First-principles data

compound, space group, system, method, result, lab value
ordered WSe1.5S0.5, Cm, "ultrathin sheet, 1-layer", PBE+D3(BJ), mean distance to the nearest neighbour 2.473 Å; height between the outermost atoms 3.422 Å; lattice constant a 3.251 Å; lattice constant b 5.627 Å, -
Mo1 N2 V1, P-3m1, -, DFT-PBEsol, volume 9.1 Å³/atom, -
TaMo, Cmmm, "(010) surface, 11.5 Å film", DFT-PBEsol, density of states within about 0.2 eV of the Fermi level 0.822 states/eV per atom, -
rock-salt magnesium monoxide(110) surface, -, 14.9 Å thick, r2SCAN+D4, ionization energy 4.83 eV, MgO (Fm-3m): ionisation energy 6.7 eV (MIES)